Computed values

Calculations on the Ru_{Si} defect in ε-FeSi (site fraction 1/16) with r²SCAN (remark: doubtful: the moment doesn't fit the electron count, so bands are partly filled on this k-mesh) yield a total magnetic moment per cell of 22.7 Bohr magnetons and a largest on-site spin moment of 2.350 Bohr magnetons. Calculations on the Ca_{Mo} defect in 2H-MoSe2 (P6_3/mmc) (dopant: Ca, 5.56%) with rVV10 (remark: doubtful: the moment doesn't fit the electron count, so bands are partly filled on this k-mesh) yield a total magnetic moment per cell of 1.452 Bohr magnetons and a largest on-site spin moment of 0.170 Bohr magnetons. Calculations on Sb substituting for Se (site 1 of 3) in SeS (P1) (1 in 12) with MS0 (remark: doubtful) yield a total magnetic moment per cell of 1 Bohr magnetons. Calculations on a neutral O vacancy (site 2 of 2) in MnZnTi2O6 (R3) (40-atom cell) with r²SCAN yield a total magnetic moment per cell of 20 Bohr magnetons and a largest on-site spin moment of 4.242 Bohr magnetons. With r²SCAN, we obtain for the Bi_{S} defect in ordered Cs1.5K0.5S (P-4m2) (site fraction 1/8) a total magnetic moment per cell of 1 Bohr magnetons and a largest on-site spin moment of 0.637 Bohr magnetons. Calculations on the V_{As}^0 defect in CaAsN (P2_1/m) (supercell of 48 atoms) with PBEsol+D3(BJ) (remark: doubtful: the moment doesn't fit the electron count, so bands are partly filled on this k-mesh) yield a total magnetic moment per cell of 0.665 Bohr magnetons and a largest on-site spin moment of 0.156 Bohr magnetons. With r²SCAN+rVV10, we obtain for the As_{Ge} defect in orthorhombic CuGeO3 (site fraction 1/8) (remark: not the ground state) a total magnetic moment per cell of 7 Bohr magnetons and a largest on-site spin moment of 0.679 Bohr magnetons. With optPBE-vdW, we obtain for the V_{F}^0 defect (next to 6 F and 3 Y) in YF3 (P-3c1) (supercell of 24 atoms) a total magnetic moment per cell of 1 Bohr magnetons and a largest on-site spin moment of 0.196 Bohr magnetons. Calculations on the Cd_{Ga} defect in orthorhombic LaGaO3 (site fraction 1/8) with r²SCAN+rVV10 yield a total magnetic moment per cell of 1 Bohr magnetons and a largest on-site spin moment of 0.142 Bohr magnetons. Calculations on the Mn_{In} defect in InN (dopant: Mn, 6.25%) with r²SCAN+rVV10 yield a total magnetic moment per cell of 3.926 Bohr magnetons and a largest on-site spin moment of 3.371 Bohr magnetons. Calculations on the V_{Li}^0 defect in NaLiSiH6 (P312) (supercell of 72 atoms) with GGA-PBEsol yield a total magnetic moment per cell of 1 Bohr magnetons and a largest on-site spin moment of 0.056 Bohr magnetons. Calculations on Ni substituting for Pb in rock-salt PbTe (Fm-3m) (1 in 16) with r²SCAN+rVV10 yield a total magnetic moment per cell of 2 Bohr magnetons and a largest on-site spin moment of 1.351 Bohr magnetons.